Calculated properties

compound, symmetry, method, remark, energy of the lowest plasmon for the best-conducting or the mean polarisation [eV]
CaTm5MgS8, P42/mmc, "r²SCAN, for the best-conducting or the mean polarisation", -, 1.77
rhombohedral Ho2Mg3Ga6Al9, R-3m, "r²SCAN, for the best-conducting or the mean polarisation", -, 14.75
tetragonal Y5GeTe4, I4/m, "r²SCAN+rVV10, for the best-conducting or the mean polarisation", -, 1.49
SrPtBi, F-43m, "r²SCAN, for the best-conducting or the mean polarisation", -, 1.08
orthorhombic SrTa4O8, Pmm2, "r²SCAN, for the best-conducting or the mean polarisation", above a zero of ε1 at 1.05 eV that is too damped to count, 15.09